an O vacancy near the interface of m-ZrO2(001) on a-SiO2 (distance to interface 2 = 3.5 Å, in a-SiO2, Si coordination number 2) was studied in HISS (remark: one site in one model; a nearby site is lower; a lower state of another sort isn't counted; includes a wider rearrangement of the stack; the same calculation in HSE06 missed its lab check), where its height of the +2/0 charge-state transition level above the valence band maximum of monoclinic ZrO2 equals 2.69 eV.